RPBE gives Ta ad-cluster of 4 atoms on W(110) (unreacted with the surface) (remark: the same calculation in r2SCAN+rVV10 missed its lab check) an energy of the heaped or upright form less the flat-lying form of 2.66 eV.

PBE0-D3(BJ) on r2SCAN+rVV10 geometries predicts that one NO molecule in a-SiCN:H (39 at.% H, Si36N22C28H54) (at one cell's lowest site, centred 2.24 Å from the nearest atom of the undisturbed glass, closest contact N to H 2.24 Å) (remark: not checked against measurements; the glass is a bond-switching model; the search can miss sites where the gas takes an electron or reacts) has a solution energy (from the free gas, negative if bound) of -0.19 eV.

r²SCAN predicts that the Σ39 (111) twist grain boundary in diamond-cubic Si has a radius of the largest interstitial hole, to the nearest nucleus of 2.59 Å.

r2SCAN on HSE06 geometries gives the C_N-V_N associate in beta-silicon nitride (space group P63/m, #176) (charge -1, spin 1/2, on the N site with 3 Si at a mean 1.73 Å and the N site with 3 Si at a mean 1.74 Å, about Cs symmetry, nucleus: C with 3 Si at 1.78 Å, part of the defect, 2.87 Å from the atom with the most spin) a net spin on the atom (in its Voronoi cell) of 0.007 electrons.

harmonic transition-state theory on optB88-vdW//rev-vdW-DF2 gives the decomposition of adsorbed CH3CH2CH to adsorbed CH3CH2C and adsorbed H on the nitrogen-terminated (10-11) face of ε-TaN (remark: the same calculation in rev-vdW-DF2 missed its lab check on barriers) a log10 of the forward rate constant in s⁻¹ (200 °C) of 9.7, a log10 of the forward rate constant in s⁻¹ (300 °C) of 10.2, a log10 of the forward rate constant in s⁻¹ (400 °C) of 10.6 and a log10 of the backward rate constant in s⁻¹ (300 °C, per site at unit coverages) of 3.2.

HISS gives two H trapped at one O vacancy in amorphous In–Zn–O with an In:Zn cation ratio of 1:1 (remark: a learned potential made the glass; not checked against measurements; a larger cell would probably lower r2SCAN's barrier at most sites) a standard deviation over sites of the lowest single-hop barrier (charge 0, from two H on metals to H2) of 0.13 eV and a standard deviation over sites of the lowest single-hop barrier (charge 0, from two H on metals to one H on metal and a hydroxyl) of 0.72 eV.

HSE gives a Ge(001) substrate with a SiO2 overlayer (interface 1) (remark: one small model of the interface; this method missed its lab check) a valence band offset (VBM of Ge less that of amorphous SiO2) of 3.38 eV and a conduction band offset (CBM of amorphous SiO2 less that of Ge) of 3.42 eV.

PBE0-D3(BJ) on a saddle from the learned potential OrbMol-v2 predicts that the metathesis reaction Ir(CH2CHCH2)(CO)3 + Si2H6 → IrH(CO)3 + CH2CHCH2SiH2SiH3 in the gas phase (remark: not checked against measurements; DFT didn't confirm this saddle) has a transition-state electronic energy relative to the separated reactants (singlet path, step 1 of 2) of 30.4 kJ/mol.

r2SCAN+rVV10 gives the reaction Si-H + HCl → Si-Cl + H2 of one molecule with one Si-H bond in amorphous hydrogenated silicon carbide (a-SiC:H) containing 42 at.% hydrogen (Si40C44H60 model) (lowest found in a search over such bonds) (remark: this method missed its lab check on reaction energies; the glass is a bond-switching model) a reaction energy (from the free gas and the empty glass, with the by-product removed to the gas, negative if favourable) of -1.11 eV.

ωB97M-V//ωB97X-D3(BJ) predicts that the gas-phase dissociation InMe2Et⁺ → InMe2 + C2H5⁺ (remark: not checked against measurements) has a dissociation energy at 0 K of 2.88 eV.

HSE06 on r2SCAN geometries predicts that an O atom (neighbours Zn at 1.96 Å (which has 4 O), In at 2.11 Å (6 O), Zn at 2.13 Å (5 O), In at 2.14 Å (4 O); 3.0 Å from the defect) at an O vacancy (charge +1; the missing O was bonded to 3 In and 1 Zn; nearest metals Zn at 1.8 Å, In at 2.3 Å, In at 2.5 Å, In at 2.8 Å and In at 2.9 Å) in amorphous mixed oxide of indium, gallium and zinc in the atomic proportions 5:1:6 (remark: not checked against measurements; a learned potential made the glass; it may ionize in a larger cell; this form is never the stable one in HSE06) has an isotropic ¹⁷O hyperfine coupling of -65.7 MHz, a principal ¹⁷O hyperfine value (smallest in size) of -51.2 MHz, a principal ¹⁷O hyperfine value (middle in size) of -51.4 MHz and a principal ¹⁷O hyperfine value (largest in size) of -94.4 MHz.

ωB97X-D3(BJ) predicts that gaseous GeHCl2⁺ (singlet, cation of: dichlorogermyl radical) has a zero-point energy of 0.290 eV.